Simulation summary

heavily doped SiGe (F-43m) with 1.56% substitution of Si by V ([V] = 3.7×10²⁰ cm⁻³), chemically ordered alloy, periodic neutral impurities, r2SCAN lattice of the undoped host, spin-orbit coupling neglected | LAK on r2SCAN geometries (remark: not checked against measurements) | CBM-referenced L-valley energy of the dopant-free host 0.451 eV | doping-induced shift of the L valley relative to the conduction band edge -0.011 eV
non-crystalline HfO2 on top of a single MoS2 monolayer, O atom (bonded to 1 H at 0.97 Å and 2 Hf at 2.10 to 2.19 Å; bonded to the added H; 1.0 Å into the amorphous HfO2 from the interface) at Cl on S's site with added H (charge +2; 0.6 Å into the monolayer MoS2 from the interface) in a stack | HSE06 ΔSCF on HSE06+D3(BJ) geometries (remark: atoms' shifts narrowly missed their lab check; one small model of the interface) | O 1s binding energy shift relative to the average inside the defect-free amorphous HfO2 1.69 eV